At the PBE+D3(BJ) level, As substituting for S (site 1 of 4) in InGa3S4 [P3m1] (1 in 16) shows a lattice constant a of 3.646 Å, a lattice constant c of 15.73 Å, a mean distance from the doped site to its 3 nearest neighbours of 2.645 Å and a change in volume per atom of 0.691 %.

According to HSE06, the cadmium oxide CdO [#136] has a theoretical widest gap near the Fermi level of 1.120 eV and a theoretical gap between filled and empty levels of 1.120 eV. In the lab, CdO (rocksalt, Fm-3m) shows a band gap of 0.84 eV (300 K, indirect).